Calculated properties

Crystal & Symmetry & Case & Theory & Remark & Result \\
\hline
Ba2SrZr3O9 & P-3m1 & - & SevenNet-l3i5 (machine-learned potential) & without LO-TO splitting & highest zone-center phonon frequency 792 cm⁻¹ \\
Si4Ge3C & P-43m & uniaxial strain ∥ [111]: +2% & SevenNet-0 (machine-learned potential) & - & volume 18.5 Å³ per atom \\